crystal, space group, case, experiment, functional, result
MoNi4, C2/m, -, "MoNi4 (phase not stated): band gap 0 eV (metallic, no gap)", r²SCAN+rVV10, calculated band gap 0.00 eV
orthorhombic lanthanum indate, -, "Re_In center, 1/8 substitution", -, HLE17, net spin moment of the cell 2 μB